{"compound": "TiAlCa2O5", "space_group": "Ima2, #46", "method": "r2SCAN", "cell volume per atom [Å3/atom]": 12.2}